* clean tungsten (110) surface, Mo(C6H6)2 adsorbed on a full inhibitor layer of butanethiol (bound by BuSH → C4H9* + S* + ½ H2; 2.7 per nm²), 1.48 nm² periodic slab model: optB88-vdW//r2SCAN+rVV10 (remark: not checked against measurements; a structure isn't fully relaxed) energy change on adsorption of the intact molecule (negative if bound) -0.93 eV
* amorphous SiO$_2$ with 4.1 OH/nm², (cyclopentadienyl)tris(dimethylamido)hafnium adsorbed on a full inhibitor layer of trimethoxy(propyl)silane (bound by Si(nPr)(OMe)3 + H* → SiC5H13O2* + CH4O; 2.8 per nm²), less one molecule per cell,, 1.45 nm² periodic slab model: r2SCAN+rVV10 (remark: not checked against measurements; one patch of a glass that a learned potential made; the adsorbed precursor has a lower state, perhaps behind a barrier; the slab has a lower form) energy change on adsorption of the intact molecule (negative if bound) -0.93 eV
* amorphous Al2O3 with 7.2 OH per nm², diethylzinc adsorbed, 1.11 nm² cell: rev-vdW-DF2//r2SCAN+rVV10 (remark: not checked against measurements; one patch of a glass that a learned potential made; the slab has a lower form) energy change on adsorption of the intact molecule (negative if bound) -0.85 eV
* clean copper (111) surface, tricarbonyl(2,3-dimethylbutadiene)ruthenium adsorbed on a full inhibitor layer of butanethiol (bound by BuSH → C4H9S* + ½ H2; 6.1 per nm²), 1.48 nm² periodic slab model: r2SCAN+rVV10 (remark: not checked against measurements) energy change on adsorption of the intact molecule (negative if bound) -0.40 eV
* amorphous Si$_3$N$_4$ with surface densities of 4.3 NH$_2$ and 4.3 NH per nm², MoO2Cl2 adsorbed on a full inhibitor layer of acetylacetone (enol) (bound by Hacac + NH2* → C5H7O2* + NH3; 3.4 per nm²), less one molecule per cell,, 1.16 nm² periodic slab model: ωB97M-V//r2SCAN+rVV10 (remark: not checked against measurements; one patch of a glass that a learned potential made; the slab has a lower form) energy change on adsorption of the intact molecule (negative if bound) -1.03 eV
* clean (100)-oriented TiN surface, HfCl4 adsorbed on a full inhibitor layer of acetylacetone (enol) (bound by Hacac → C5H7O2* + ½ H2; 3.4 per nm²), less one molecule per cell,, 1.78 nm² periodic slab model: optB88-vdW//r2SCAN+rVV10 (remark: not checked against measurements; it binds more strongly between the inhibitors) energy change on adsorption of the intact molecule (negative if bound) -0.48 eV
* clean ruthenium (0001) surface, H2O adsorbed on a full inhibitor layer of methoxytrimethylsilane (bound by SiMe3(OMe) → SiC4H11O* + ½ H2; 2.5 per nm²), 1.57 nm² periodic slab model: optB88-vdW//r2SCAN+rVV10 (remark: r2SCAN+rVV10 missed its lab check on layers' densities and losses; includes a rearrangement of the surface; some of the layer's molecules broke further as it was packed) energy change on adsorption of the intact molecule (negative if bound) -0.43 eV
* hydroxylated m-ZrO$_2$($\bar{1}$11) with 4.5 bridging OH/nm², tetrakis(dimethylamido)zirconium adsorbed on a full inhibitor layer of bis(dimethylamino)dimethylsilane (bound by SiMe2(NMe2)2 + H* → SiC4H12N* + C2H7N; 2.3 per nm²), 1.33 nm² periodic slab model: r2SCAN+rVV10 (remark: not checked against measurements; the reference layer relaxed to a lower form) energy change on adsorption of the intact molecule (negative if bound) -0.62 eV
* Si(100)-(2×1) with two H per dimer, one on each dimer atom, acetic acid adsorbed, 1.18 nm² periodic slab model: HSE06-D3(BJ)//r2SCAN+rVV10 (remark: not checked against measurements) energy change on adsorption of the intact molecule (negative if bound) -0.36 eV
* amorphous HfO$_2$ with 6.7 OH/nm², HfCl4 adsorbed on a full inhibitor layer of trimethoxy(phenyl)silane (bound by SiPh(OMe)3 + H* → SiC8H11O2* + CH4O; 2.5 per nm²), 1.19 nm² periodic slab model: rev-vdW-DF2//r2SCAN+rVV10 (remark: not checked against measurements; one patch of a glass that a learned potential made) energy change on adsorption of the intact molecule (negative if bound) -0.73 eV
* clean cobalt (0001) surface, MoO2Cl2 adsorbed on a full inhibitor layer of 3-hexyne (bound by hexyne → C6H9* + ½ H2; 3.4 per nm²), 1.47 nm² periodic slab model: r2SCAN+rVV10 (remark: not checked against measurements) energy change on adsorption of the intact molecule (negative if bound) -0.84 eV
* amorphous WO$_3$ with an OH density of 4.1 nm⁻², as a model of native W oxide, tetraisopropoxohafnium adsorbed, 1.46 nm² periodic slab model: r2SCAN+rVV10 (remark: not checked against measurements; one patch of a glass that a learned potential made) energy change on adsorption of the intact molecule (negative if bound) -2.45 eV
* bare Mo(110), Mo(CO)6 adsorbed on a full inhibitor layer of benzenethiol (bound by PhSH → C6H5* + S* + ½ H2; 2.0 per nm²), less one molecule per cell,, 1.54 nm² cell: optB88-vdW//r2SCAN+rVV10 (remark: not checked against measurements; the adsorbed molecule has taken so much charge that it has all but reacted) energy change on adsorption of the intact molecule (negative if bound) -4.28 eV
* bare C54-TiSi2(001), trichloro(cyclopentadienyl)hafnium adsorbed, 1.57 nm² cell: r2SCAN+rVV10 (remark: not checked against measurements; includes a rearrangement of the surface; the slab has a lower form) energy change on adsorption of the intact molecule (negative if bound) -3.00 eV
* amorphous Ta2O5 with 4.7 OH per nm², bis(ethylcyclopentadienyl)ruthenium adsorbed on a full inhibitor layer of acetylacetone (enol) (bound by Hacac + OH* → C5H7O2* + H2O; 3.1 per nm²), 1.27 nm² cell: r2SCAN+rVV10 (remark: not checked against measurements; crowded by its periodic images; one patch of a glass that a learned potential made; the slab has a lower form) energy change on adsorption of the intact molecule (negative if bound) -0.91 eV